| formula | symmetry | system | functional | remark | result |
|---|---|---|---|---|---|
| INT1 for aqueous OH⁻/N(CH3)4⁺-mediated Ge–Si cleavage in Ge(OH)3–SiH3 (SiGe cluster model) | - | 3 further explicit waters, etchant at 1 mol/L, its parts already together, associative path; at this point: adduct | B3LYP-D4/C-PCM | - | Ge–Si_LG distance (LG: leaving group) 2.407 Å |
| gaseous Te(OiPr)2 | - | name: diisopropoxotellurium | B2GP-PLYP-D3(BJ)//ωB97X-D3(BJ) | not checked against measurements | vertical ionization potential 7.89 eV; adiabatic ionization energy 7.53 eV; adiabatic electron affinity EA_ad 1.16 eV; VDE of the anion 2.68 eV |
| clean (0001) surface of ruthenium | - | C atom (bonded to 2 H and 2 C; one of 2 alike) of intact adsorbed BuOH, coverage 0.99 × 10¹⁴ cm⁻² | r2SCAN ΔSCF on r2SCAN+rVV10 geometries | not checked against measurements | core-level C 1s binding-energy shift (relative to C bonded to 2 H and 2 C in gaseous BuOH, a mean over 2 such atoms, after adding the adsorbate-free surface's work function) -0.76 eV; initial-state part of the C 1s shift (relative to C bonded to 2 H and 2 C in gaseous BuOH, a mean over 2 such atoms, after adding the adsorbate-free surface's work function) 1.50 eV; final-state (screening) part of the C 1s shift (relative to C bonded to 2 H and 2 C in gaseous BuOH, a mean over 2 such atoms, after adding the adsorbate-free surface's work function) -2.26 eV |
| ZB indium(III) phosphide | - | Si_In–V_In, charge -2, atom: Si with 4 P at 2.23 to 2.31 Å, part of the defect | PBEsol ΔSCF on r2SCAN geometries | such values missed their lab check; one k-point can split like atoms by about 0.3 eV; the frozen core may make Si's shifts 10 to 20% too large | ΔEB(Si 2p) relative to Si_In (q = +1) -0.87 eV |
| the reaction SiH(CH3)3* → Si(CH3)3* + H* on Mo(110) precovered with 7.1 CH3 per nm² | - | 1.12 nm² cell | RPBE//rev-vdW-DF2 | any barrier to entering the layer is left out | apparent activation barrier, referenced to the gas-phase reactant 1.72 eV |
| wurtzite aluminium nitride | P63mc | S_N–Zn_Al, charge +1, spin 1/2, about Cs symmetry, nucleus: Al with 4 N at 1.89 to 1.91 Å, 1.91 Å from the atom with the most spin | HSE06 hybrid DFT | - | e²qQ/h of ²⁷Al 3.55 MHz; quadrupole asymmetry parameter 0.32; net spin within the atom's Voronoi cell -0.004 electrons; net s-electron spin within the atom's projector augmented-wave sphere -0.002 electrons; p-projected spin magnetization within the atom's PAW sphere -0.005 electrons; Nd↑ − Nd↓ in the atom's PAW sphere 0.002 electrons |
| (110) face of bare tantalum | - | ordered monolayer of the alkyne C12H5F17 (R-C≡CH → RCC* + ½ H2, R = 1H,1H,2H,2H-perfluorodecyl) | r2SCAN+rVV10 on rev-vdW-DF2 geometries | this kind of calculation missed its lab check | surface density that minimises the energy per adsorbed molecule (2.61, 3.26 and 3.72 compared) 3.26 molecules/nm² |
| aqueous [Co(C3H3O4)(H2O)5]²⁺ | - | octahedral, singlet, ligand bound by 1 carboxyl O, protonated at carboxyl O; ligand, in any protonation state: malonate | ωB97M-V/SMD//B3LYP-D4 with no outer waters | - | energy of the highest occupied molecular orbital -11.172 eV; lowest unoccupied molecular orbital (LUMO) energy (state may be diffuse) -1.109 eV; continuum solvation energy -907.3 kJ mol⁻¹; total dipole moment (COM origin) 11.28 D |
| α-cristobalite SiO2(101) with 4.9 single silanols per nm² | - | C atom (in a molecule with no bond to the surface; bonded to 3 H and C; one of 3 alike) of intact adsorbed B(OEt)3, coverage 0.61 per nm² | r2SCAN on r2SCAN+rVV10 geometries | - | net Bader charge of the carbon atom in the ground state 0.02 e; q_Bader(C) with the core hole (hole charge included) -1.13 e; ΔN_Bader of the adsorbate (core-hole state minus ground state, overestimates charge transfer) 0.05; range of initial-state C 1s core-level shifts among like atoms (max − min) 0.09 eV |
| gaseous S(NEt2)2 | - | name: bis(diethylamido)sulfur | ωB97M-V//ωB97X-D3(BJ) | - | proportion of N 2p character in the vertically ionised molecular orbital 70 %; proportion of C 2p character in the vertically ionised molecular orbital 11 %; proportion of H 1s character in the vertically ionised molecular orbital 8 %; proportion of S 3p character in the vertically ionised molecular orbital 5 %; √⟨r²⟩ of the orbital emptied upon vertical ionization 1.8 Å |
| Ge–O bond cleavage in Ge(OH)3-OSiH3 (a cluster model of SiGe oxide) by aqueous HF2⁻ | - | 1 extra explicit H2O, 1 M etchant, associative mechanism | DLPNO-CCSD(T)/CBS//B3LYP-D4 plus ωB97M-V/SMD solvation | this method missed its lab check; the change with temperature is unreliable; with so few waters the barrier may be far off | log10 of the pseudo-first-order Eyring rate constant per bond in s⁻¹ at 80 °C and 1 mol/L etchant 6.2 |
| scandium trialuminide | Pm-3m | point defect Ca_Al | PBEsol on r2SCAN geometries | not checked against measurements | dissolution energy of Ca with elemental bulk Ca and Al as reference states 1.96 eV |